First-principles data

At the GGA-PBEsol level, potassium tin arsenide (KSnAs) (P3m1, #156) shows a B$_0$ of 27 GPa.
At the GGA-PBEsol level, tantalum cobalt silicide (Ta$_4$CoSi) (I422, #97) shows a B$_0$ of 233 GPa.
At the LDA level, ordered Ga$_{0.5}$Al$_{0.5}$As$_{0.75}$Sb$_{0.25}$ (Cmm2, #35) shows a B$_0$ of 70 GPa.
According to GGA-PBEsol, magnesium copper phosphide (MgCuP) (P6$_3$mc, #186) has a B$_0$ of 97 GPa.
At the SevenNet-0+D3(BJ) (machine-learned potential) level, Sr$_5$CaGeO$_8$ (Immm, #71) shows a B$_0$ of 95 GPa.
At the MACE-MPA-0 (machine-learned potential) level, barium palladium oxide (Ba$_2$PdO$_4$) (Cmmm, #65) shows a B$_0$ of 70 GPa.
At the PET-MAD-S 1.6+D3(BJ) (machine-learned potential) level, NaLi3Te2 (P-4m2) shows a B$_0$ of 27 GPa.
At the GGA-PBEsol level, barium iridium tin oxide (BaIrSnO$_6$) (P312, #149) (remark: not the ground state) shows a B$_0$ of 88 GPa.